First-principles data

[rVV10] CoPt₃Se₈ (space group R3̄m): enthalpy of formation = -0.29 eV/atom